DFT results

Calculations on a slab cut parallel to the (010) plane of In-Sn compound InSn5 (about 14 Å thick ({110} on the underlying tetragonal axes), with Ge for the outermost Sn) with DFT (PBEsol) yield a density of states N(E) averaged over approximately E_F ± 0.2 eV of 0.473 states/eV per atom.

Calculations on hexagonal Ti-Cu-Ga compound Ti6CuGa2 [P-62m] with DFT (PBEsol) yield a density of states N(E) averaged over approximately E_F ± 0.2 eV of 1.103 states/eV per atom, a G_VRH of 64.44 GPa, a modulus of elasticity (Hill average) of 166.5 GPa, an elastic modulus C11 of 221.1 GPa, an elastic modulus C12 of 96.25 GPa and an elastic modulus C13 of 94.06 GPa.